Computed values

PBEsol predicts that a single Al adatom at a close-packed step of Ag(100) has a step-foot site energy referenced to the terrace of -0.344 eV. r2SCAN+rVV10 predicts that a single In adatom at a close-packed step of Pt(100) (remark: the program warned about an electronic state) has a step-foot site energy referenced to the terrace of -0.255 eV. r2SCAN+rVV10 predicts that a single Cr adatom at an A step (with a square microfacet) of Ni(111) has a step-foot site energy referenced to the terrace of -0.755 eV. r2SCAN+rVV10 gives a single Sn adatom at an A step (with a square microfacet) of Hf(0001) (remark: the slab's magnetism may be an artefact) a step-foot site energy referenced to the terrace of -0.714 eV. PBEsol gives a single Bi adatom at a close-packed step of Ir(100) a step-foot site energy referenced to the terrace of 0.050 eV.